Simulation summary

Fm-3m TaN(100) on P-4m2 Ga2AsP(100) [zincblende (110)]
functional: r2SCAN+rVV10
shortest distance across: 2.50 Å
interface dipole: -1.92 eV

film of Pt6Si5 (001) on BaBiO3 (001)
functional: r2SCAN+rVV10
shortest distance across: 1.59 Å
interface dipole: 1.43 eV

film of HfSe3 (001) on CrSi2 (10-10)
functional: r2SCAN+rVV10
shortest distance across: 2.37 Å

Fm-3m Ir2P(100) on Fm-3m MgO(100)
functional: r2SCAN+rVV10
shortest distance across: 2.28 Å
interface dipole: 2.85 eV